Calculated properties

* Bi3SbTe6 [R-3m], Sn on Te's site, an ordered alloy, on the 6c site with 3 Bi neighbours at a mean 3.07 Å: r2SCAN+rVV10 Sn–Te nearest-neighbour bond length for charge +4 2.94 angstrom, distance of the Sn atom from the lattice site, charge +4 1.23 angstrom, Sn–Te nearest-neighbour bond length for charge 0 2.98 angstrom, distance of the Sn atom from the lattice site, charge 0 0.75 angstrom